Calculated properties

amorphous 3:2:1 indium-gallium-zinc oxide, O atom (bonded to 3 Ga; 3.82 Å from the defect) at interstitial H (charge -1; as H on metal; nearest metals Zn at 1.7 Å, In at 1.8 Å, In at 2.6 Å, In at 3.3 Å and Ga at 3.7 Å) | HSE06 on r2SCAN geometries (remark: such values missed their lab check; a learned potential made the glass; usually not the lowest form at this charge) | ¹⁷O NMR quadrupolar coupling parameter C_Q 5.94 MHz
amorphous ternary oxide containing indium and zinc in a mole ratio of 5 to 1, O atom (bonded to 4 In; 3.88 Å from the defect) at interstitial H (charge -1; as a hydroxyl; nearest metals Zn at 2.5 Å, Zn at 2.6 Å, In at 2.7 Å, In at 2.7 Å and In at 2.8 Å) | HSE06 on r2SCAN geometries (remark: such values missed their lab check; a learned potential made the glass; it may ionize in a larger cell; metals trap two of the electrons, and in HSE06 such forms are almost never as stable as charge +1) | ¹⁷O NMR quadrupolar coupling parameter C_Q -1.47 MHz
amorphous 1:4:1 indium-gallium-zinc oxide, O atom (bonded to 2 Ga and 1 Zn; 2.83 Å from the defect) at an O vacancy (charge 0; the missing O was bonded to 2 Ga and 1 Zn; nearest metals Ga at 1.5 Å, Ga at 1.6 Å, Zn at 2.2 Å, Zn at 3.6 Å and Zn at 3.6 Å) | LAK on r2SCAN geometries (remark: such values missed their lab check; a learned potential made the glass) | ¹⁷O NMR quadrupolar coupling parameter C_Q 4.23 MHz
amorphous Ga2O3, O atom (bonded to 3 Ga at 1.83 to 2.01 Å) (the 3rd highest in coupling of 5 such), defect-free, quenched sample 6 | LAK on r2SCAN geometries (remark: such values missed their lab check; a learned potential made the glass) | ¹⁷O NMR quadrupolar coupling parameter C_Q 5.45 MHz
amorphous In-Ga-Zn oxide (In:Ga:Zn = 2:1:3), O atom (bonded to 2 In and 1 Zn at 1.92 to 2.09 Å), defect-free, quenched sample 3 | LAK on r2SCAN geometries (remark: such values missed their lab check; a learned potential made the glass) | ¹⁷O NMR quadrupolar coupling parameter C_Q 4.52 MHz
amorphous In-Zn oxide (In:Zn = 2:1), O atom (bonded to 1 In and 2 Zn at 1.90 to 2.13 Å), defect-free, quenched sample 3 | r2SCAN with semicore states (remark: such values missed their lab check; a learned potential made the glass) | ¹⁷O NMR quadrupolar coupling parameter C_Q 4.25 MHz
amorphous ternary oxide containing gallium and zinc in a mole ratio of 2 to 1, O atom (bonded to 2 Ga and 1 Zn; 2.87 Å from the defect) at interstitial H (charge -1; as H on metal; nearest metals Ga at 1.5 Å, Ga at 3.3 Å, Zn at 3.3 Å, Ga at 3.3 Å and Ga at 3.4 Å) | LAK on r2SCAN geometries (remark: such values missed their lab check; a learned potential made the glass; usually not the lowest form at this charge; includes a lasting rearrangement of the glass) | ¹⁷O NMR quadrupolar coupling parameter C_Q 4.99 MHz
amorphous 2:1:2 indium-gallium-zinc oxide, O atom (bonded to 2 In and 2 Zn; 3.02 Å from the defect) at an O vacancy with one H 2.9 Å away (charge -1; as H on metal; the missing O was bonded to 2 Ga and 1 Zn; the metals nearest to the vacant site are In at 2.1 Å, In at 2.1 Å, Zn at 2.2 Å, Zn at 3.3 Å and Ga at 3.4 Å) | r²SCAN (remark: such values missed their lab check; a learned potential made the glass; it may ionize in a larger cell; metals trap two of the electrons, and in HSE06 such forms are almost never as stable as charge +1; includes a lasting rearrangement of the glass) | ¹⁷O NMR quadrupolar coupling parameter C_Q -3.10 MHz | asymmetry parameter η of the electric field gradient tensor 0.17
amorphous ternary oxide containing gallium and zinc in a mole ratio of 1 to 1, O atom (bonded to 1 Ga and 2 Zn at 1.82 to 2.00 Å), defect-free, quenched sample 6 | r2SCAN with semicore states (remark: such values missed their lab check; a learned potential made the glass) | ¹⁷O NMR quadrupolar coupling parameter C_Q 5.41 MHz
amorphous ternary oxide containing indium and zinc in a mole ratio of 1 to 2, O atom (bonded to 4 Zn; 3.23 Å from the defect) at an O vacancy (charge +2; the missing O was bonded to 4 Zn; nearest metals Zn at 2.0 Å, Zn at 2.1 Å, Zn at 2.3 Å, Zn at 2.5 Å and Zn at 3.5 Å) | LAK on r2SCAN geometries (remark: such values missed their lab check; a learned potential made the glass; includes a lasting rearrangement of the glass) | ¹⁷O NMR quadrupolar coupling parameter C_Q -1.62 MHz
amorphous In-Zn oxide (In:Zn = 1:3), O atom (bonded to 3 Zn; to 4 Zn without the defect; 3.51 Å from the defect) at interstitial H (charge +1; as a hydroxyl; nearest metals Zn at 2.3 Å, Zn at 2.4 Å, In at 2.7 Å, Zn at 2.9 Å and Zn at 3.2 Å) | r²SCAN (remark: such values missed their lab check; a learned potential made the glass; includes a lasting rearrangement of the glass) | ¹⁷O NMR quadrupolar coupling parameter C_Q 4.07 MHz | asymmetry parameter η of the electric field gradient tensor 0.59
amorphous ternary oxide containing indium and gallium in a mole ratio of 1 to 5, O atom (bonded to 3 Ga; 2.78 Å from the defect) at an O vacancy (charge +2; the missing O was bonded to 3 Ga; nearest metals Ga at 1.4 Å, Ga at 2.2 Å, Ga at 2.4 Å, Ga at 3.4 Å and Ga at 3.5 Å) | r²SCAN (remark: such values missed their lab check; a learned potential made the glass; the structure isn't a minimum in HSE06; includes a lasting rearrangement of the glass) | ¹⁷O NMR quadrupolar coupling parameter C_Q 5.68 MHz | asymmetry parameter η of the electric field gradient tensor 0.10
amorphous InGaZnO4, O atom (bonded to 1 In and 2 Ga; 2.56 Å from the defect) at an O vacancy holding one H (charge -1; as H on metal; the missing O was bonded to 1 In, 1 Ga and 1 Zn; nearest metals Ga at 1.7 Å, Zn at 1.7 Å, In at 2.4 Å, Ga at 2.6 Å and In at 2.9 Å) | r²SCAN (remark: such values missed their lab check; a learned potential made the glass; it may ionize in a larger cell; metals trap two of the electrons, and in HSE06 such forms are almost never as stable as charge +1) | ¹⁷O NMR quadrupolar coupling parameter C_Q 5.62 MHz | asymmetry parameter η of the electric field gradient tensor 0.41
amorphous 1:2:1 indium-gallium-zinc oxide, O atom (bonded to 2 In and 1 Zn; 1.73 Å from the defect) at interstitial H (charge +1; as a hydroxyl; nearest metals Zn at 2.2 Å, Zn at 2.6 Å, Ga at 2.7 Å, Ga at 2.8 Å and In at 2.9 Å) | r²SCAN (remark: such values missed their lab check; a learned potential made the glass) | ¹⁷O NMR quadrupolar coupling parameter C_Q 4.85 MHz | asymmetry parameter η of the electric field gradient tensor 0.63
amorphous ternary oxide containing indium and gallium in a mole ratio of 1 to 2, O atom (bonded to 1 In and 2 Ga; 3.45 Å from the defect) at interstitial H (charge -1; as H on metal; nearest metals Ga at 1.7 Å, In at 1.9 Å, Ga at 3.0 Å, Ga at 3.3 Å and In at 3.3 Å) | HSE06 on r2SCAN geometries (remark: such values missed their lab check; a learned potential made the glass; usually not the lowest form at this charge) | ¹⁷O NMR quadrupolar coupling parameter C_Q 4.17 MHz
amorphous ternary oxide containing indium and gallium in a mole ratio of 1 to 1, O atom (bonded to 2 In and 1 Ga; 2.54 Å from the defect) at an O vacancy (charge +2; the missing O was bonded to 3 In; nearest metals In at 2.7 Å, In at 2.7 Å, Ga at 2.8 Å, In at 2.9 Å and In at 3.2 Å) | HSE06 on r2SCAN geometries (remark: such values missed their lab check; a learned potential made the glass) | ¹⁷O NMR quadrupolar coupling parameter C_Q 5.42 MHz
amorphous ternary oxide containing gallium and zinc in a mole ratio of 5 to 1, O atom (bonded to 3 Ga; 2.64 Å from the defect) at an O vacancy holding two H (charge +2; as one H on metal and a hydroxyl; the missing O was bonded to 3 Ga; nearest metals Ga at 1.6 Å, Ga at 2.6 Å, Ga at 3.0 Å, Ga at 3.3 Å and Ga at 3.3 Å) | LAK on r2SCAN geometries (remark: such values missed their lab check; a learned potential made the glass; the sign means little, as η is near 1) | ¹⁷O NMR quadrupolar coupling parameter C_Q 4.16 MHz
amorphous In-Ga-Zn oxide (In:Ga:Zn = 1:3:6), O atom (bonded to 1 Ga and 2 Zn at 1.82 to 1.92 Å), defect-free, quenched sample 7 | r2SCAN with semicore states (remark: such values missed their lab check; a learned potential made the glass) | ¹⁷O NMR quadrupolar coupling parameter C_Q 5.33 MHz
amorphous ternary oxide containing gallium and zinc in a mole ratio of 1 to 2, O atom (of a hydroxyl; neighbours Zn at 1.87 Å (which has 4 O), Zn at 1.93 Å (4 O); H at 0.972 Å; 0.97 Å from the defect) at interstitial H (charge +1; as a hydroxyl; nearest metals Zn at 2.4 Å, Zn at 2.5 Å, Ga at 2.6 Å, Zn at 2.7 Å and Ga at 3.4 Å) | r²SCAN (remark: such values missed their lab check; a learned potential made the glass; includes a lasting rearrangement of the glass; the sign means little, as η is near 1) | ¹⁷O NMR quadrupolar coupling parameter C_Q 6.23 MHz | asymmetry parameter η of the electric field gradient tensor 0.96
amorphous 3:1:1 indium-gallium-zinc oxide, O atom (bonded to 2 In, 1 Ga and 1 Zn at 1.86 to 2.17 Å), defect-free, quenched sample 8 | LAK on r2SCAN geometries (remark: such values missed their lab check; a learned potential made the glass) | ¹⁷O NMR quadrupolar coupling parameter C_Q 3.93 MHz
amorphous 3:1:2 indium-gallium-zinc oxide, O atom (bonded to 1 In, 1 Ga and 2 Zn; 2.90 Å from the defect) at an O vacancy holding one H (charge -1; as H on metal; the missing O was bonded to 1 In and 2 Zn; nearest metals Zn at 1.8 Å, Zn at 2.0 Å, In at 2.1 Å, In at 3.3 Å and Ga at 3.4 Å) | r²SCAN (remark: such values missed their lab check; a learned potential made the glass; it may ionize in a larger cell; metals trap two of the electrons, and in HSE06 such forms are almost never as stable as charge +1) | ¹⁷O NMR quadrupolar coupling parameter C_Q -2.03 MHz | asymmetry parameter η of the electric field gradient tensor 0.72
amorphous In-Zn oxide (In:Zn = 1:1), O atom (bonded to 2 In and 2 Zn; 3.97 Å from the defect) at an O vacancy holding two H (charge 0; as two H on metals; the missing O was bonded to 3 In; nearest metals In at 1.9 Å, In at 2.3 Å, In at 2.4 Å, Zn at 3.2 Å and Zn at 3.3 Å) | HSE06 on r2SCAN geometries (remark: such values missed their lab check; a learned potential made the glass; includes a lasting rearrangement of the glass) | ¹⁷O NMR quadrupolar coupling parameter C_Q 3.50 MHz
amorphous In-Ga-Zn oxide (In:Ga:Zn = 5:1:6), O atom (bonded to 3 In; 3.53 Å from the defect) at interstitial H (charge -1; as H on metal; nearest metals Zn at 1.6 Å, In at 2.0 Å, In at 3.3 Å, In at 3.3 Å and Zn at 3.4 Å) | r²SCAN (remark: such values missed their lab check; a learned potential made the glass; usually not the lowest form at this charge) | ¹⁷O NMR quadrupolar coupling parameter C_Q 5.24 MHz | asymmetry parameter η of the electric field gradient tensor 0.20
amorphous ternary oxide containing indium and gallium in a mole ratio of 2 to 1, O atom (neighbours Ga at 1.99 Å (which has 4 O), In at 2.16 Å (5 O), In at 2.20 Å (5 O), In at 2.28 Å (4 O); 3.99 Å from the defect) at an O vacancy (charge 0; the missing O was bonded to 3 In; nearest metals In at 1.7 Å, In at 2.0 Å, In at 2.2 Å, In at 3.2 Å and In at 3.3 Å) | r²SCAN (remark: such values missed their lab check; a learned potential made the glass) | ¹⁷O NMR quadrupolar coupling parameter C_Q -3.64 MHz | asymmetry parameter η of the electric field gradient tensor 0.58